Calculated properties

When a (11-20)-oriented trigonal Ru$_{5}$RhPt$_{2}$ surface (No. 156) (4.1 Å thick film) is calculated with DFT (PBEsol), the average DOS within approximately ±0.2 eV of the Fermi level is 1.726 states/eV per atom. We ran HSE06 hybrid DFT on monoclinic BaCu$_{6}$SeTe$_{6}$ (No. 3) and found that its computed widest gap in the density of states around E$_{F}$ is 0.243 eV and its computed electronic gap between occupied and empty levels is 0.243 eV. We ran r2SCAN meta-GGA on $\mathrm{Cu_{Al}}$ in cubic WAl$_{12}$ (No. 204) (1 of 48 replaced) (remark: doubtful) and found that its ΔE$_{sub}$ is 0.50 eV. We ran BEEF-vdW on monoclinic Ba$_{3}$Zn$_{2}$Sn$_{2}$Pb$_{2}$ (No. 8) (remark: doubtful: it includes the strain energy of another functional's geometry) and found that its Ba$_{3}$Zn$_{2}$Sn$_{4}$–Ba$_{3}$Zn$_{2}$Pb$_{4}$ mixing energy (C2/m endmembers as reference) is 7.452 meV atom⁻¹. We ran WC on tetragonal BaCa$_{2}$Mg (No. 123) and found that its average DOS within approximately ±0.4 eV of the Fermi level is 1.165 states/eV per atom. When the (010) surface of Hf2Ti3Ge4 (P21/c) (3.4 Å film) is calculated with r2SCAN meta-GGA, the electron work function is 3.49 eV. When a (001)-oriented monoclinic SbP$_{5}$ surface (No. 11) (5.4 Å thick film) is calculated with PBEsol+D3(BJ), the ionization potential (IP) is 4.81 eV. We ran TM on tetragonal Sc$_{2}$FeAl$_{4}$Ge$_{2}$ (No. 139) and found that its computed electronic band gap is 0.00 eV. We ran r2SCAN meta-GGA on a (110)-oriented tetragonal Rh$_{2}$ZnGe surface (No. 123) (4.2 Å thick film) and found that its specific surface energy is 1.47 J m⁻². We ran r2SCAN meta-GGA on the (001) surface of Pd2Au3In2 (C2/m) (13.2 Å film) and found that its specific surface energy is 0.94 J m⁻². We ran HSE06 hybrid DFT on the (100) surface of In4AlSb5 (I-4m2) (6.9 Å film) and found that its computed minimum direct band gap is 1.030 eV. We ran r2SCAN meta-GGA on $\mathrm{Sn_{Nb}}$ in tetragonal Nb$_{4}$N$_{5}$ (No. 87) (1 of 16 replaced) and found that its a is 6.916 Å, its lattice parameter c is 4.283 Å, its average distance from the dopant site to its 6 nearest neighbors is 2.160 Å and its relative change in volume per atom is 1.155 %.